Q: What does r2SCAN meta-GGA give for a La-on-Ba substitution in Au5Ba (P6/mmm, hexagonal) (1 out of 6)?
A: The substitutional energy is 0.1 eV.

Task: estimate the r2SCAN meta-GGA result for CoTe (P63/mmc, hexagonal) (remark: doubtful: the average over energy may be far from the value at the Fermi level itself, and can even change the other way).
Answer: N(E) within ~0.4 eV of E_F 0.765 states/eV per atom

Task: estimate the LDA (VWN) result for Fe2Co3Ni3 (P-4m2).
Answer: N(E) within ~0.4 eV of E_F 0.980 states/eV per atom, spin polarization near the Fermi level -44.13 % and largest atomic spin magnetic moment 2.710 Bohr magnetons

Task: estimate the DFT (PBEsol) result for a sheet of Mg2Fe2Cl2I5Br.
Answer: electron work function 5.0 eV